Crystal  Space group  System  Method  Remark  Result
Ge₃SSn₃Te₅  Cm  -  r2SCAN meta-GGA  -  formation enthalpy -0.1 eV atom⁻¹
AgCS3  R-3c  -  MACE-MPA-0 (machine-learned potential)  doubtful: it relaxed to a cell whose proportions differ from the given one's by over 8%  formation enthalpy 0.2 eV atom⁻¹
Co₇Ru₂Y₃  R3̄m  -  PBEsol+DMFT  -  maximum dynamically screened moment of a d shell in the paramagnetic state 0.677 Bohr magnetons; largest unscreened (instantaneous) d-shell local moment 1.558 Bohr magnetons; quasiparticle mass renormalization 1.796
C₄H₁₀N₄O₂  P2₁/c  under +3.6% shear between [010] and [001]  SCAN0  -  theoretical energy band gap 6.8 eV
BaO₂Zn  P3₁21  uniaxial [0001] strain of -1%  HSE06 hybrid DFT  -  mean lateral strain ε_lat 0.314 %
Br₆MgSn  P312  -  PBEsol+D3(BJ)  -  formation enthalpy -1.3 eV atom⁻¹
Mn₄NbSc₃  Pmmm  -  MACE-MPA-0 (machine-learned potential)  -  formation enthalpy 0.0 eV atom⁻¹
Cu₂GeMnS₄  I4̄2m  -  SevenNet-0 (machine-learned potential)  -  volume per atom 19 Å³/atom
CoF₅Y  C2/c  -  HSE06 hybrid DFT  -  volume per atom 15 Å³/atom
SrCu3InS4  Ama2  -  r2SCAN meta-GGA  -  hole effective mass mh* harmonically averaged over directions 0.812 m_0
Co₅Fe₂Ni₂Si  P4/mmm  -  GGA-PBEsol  doubtful  formation enthalpy 0.0 eV atom⁻¹
AgAl₃  P6₃/mmc  lattice fixed to that of RuAl₃  SCAN  -  density of states within about 0.2 eV of the Fermi energy 0.425 states/eV per atom
Cl₆NiSr  R3̄  -  GGA-PBEsol  -  formation enthalpy -1.1 eV atom⁻¹
Mg₃S₅SeZn₃  P1  uniaxial [100] strain of -1.2%  HSE06 hybrid DFT  -  first-shell Mg bond distance (max.) 2.549 Å; mean lateral strain ε_lat 0.389 %
AgAlHfPd  F4̄3m  -  GGA-PBEsol  -  density of states within about 0.2 eV of the Fermi energy 0.397 states/eV per atom; average vF 5.231 10⁵ m/s; Hill-averaged shear modulus GH 27.33 GPa; VRH Young's modulus 77.39 GPa; elastic tensor component C11 165.5 GPa; elastic tensor component C12 147.2 GPa
Sc2Al2B3N7  Imm2  on the lattice of Ga2Al2B3N7  r2SCAN meta-GGA  -  mean nearest-neighbour distance 1.732 Å; mean bond length between the Sc site and its 4 nearest neighbours 1.985 Å
ordered BeMg₂.₅Zn₀.₅S₄  C2  -  HSE06 hybrid DFT  -  volume per atom 20 Å³/atom
GaLiRhZn  Pm  uniaxial [001] strain of +1.5%  r2SCAN meta-GGA  -  density of states within about 0.2 eV of the Fermi energy 0.265 states/eV per atom; E(ε) − E(0) 1.277 meV atom⁻¹; σ (uniaxial, tension positive) 2.072 GPa
Ga3N2As  I-4m2  -  GGA-PBEsol  -  volume per atom 15 Å³/atom
Ba2Bi2O5  Ima2  -  GGA-PBEsol  -  photon energy at which the absorption coefficient reaches 10 μm⁻¹ 2.524 eV; reflectance R at λ = 589 nm 23.06 %; 589 nm refractive index 2.805; imaginary refractive index (589 nm) 0.322; 193 nm refractive index 1.921; imaginary refractive index (193 nm) 1.187
AlSnTa₄  I422  -  MACE-MPA-0 (machine-learned potential)  -  bulk modulus 232 GPa
C₂₈H₁₈P₆  P1̄  -  rVV10  doubtful: it relaxed to a cell whose proportions differ from the given one's by over 8%; without LO-TO splitting  highest optical phonon frequency at Γ 3095 cm⁻¹
Hf4Fe4Cu2Rh2AlIn3  Fmm2  +1% biaxial strain in the (001) plane  GGA-PBEsol  -  first-shell Al bond distance (max.) 2.641 Å; perpendicular strain ε⊥ along the (001) normal -1.235 %
ordered Ba₀.₅Ca₀.₅TiO₃  Pmm2  lattice fixed to that of BaSrTi₂O₆  GW (G0W0 from PBE)  -  theoretical energy band gap 4.0 eV